Simulation summary

With r²SCAN, we obtain for a BeSiTi(10-14) slab [#194] (slab: large) a meta-GGA (r2SCAN) adsorption energy for *Cl of -2.49 eV, a ΔE_OH* (r2SCAN) of -2.35 eV and a r2SCAN adsorption energy of Cl relative to that of OH of -0.14 eV.
Calculations on a Bi6InMg8(0001) slab [#148] with r²SCAN yield a meta-GGA (r2SCAN) adsorption energy for *Cl of -1.24 eV.
Calculations on the (0001) surface of Mg2Ti3Ga2C2 [P-3m1] (slab: large) with r²SCAN yield a meta-GGA (r2SCAN) adsorption energy for *Cl of -1.91 eV, a ΔE_OH* (r2SCAN) of -1.85 eV and a r2SCAN adsorption energy of Cl relative to that of OH of -0.05 eV.
Calculations on a STi(11-20) slab [#187] (slab: large) with r²SCAN yield a meta-GGA (r2SCAN) adsorption energy for *Cl of -2.70 eV, a ΔE_OH* (r2SCAN) of -2.39 eV and a r2SCAN adsorption energy of Cl relative to that of OH of -0.31 eV.
With r²SCAN, we obtain for a Be3Cu2Mg(10-10) slab [#191] (slab: large) a meta-GGA (r2SCAN) adsorption energy for *Cl of -2.36 eV, a ΔE_OH* (r2SCAN) of -2.15 eV and a r2SCAN adsorption energy of Cl relative to that of OH of -0.21 eV.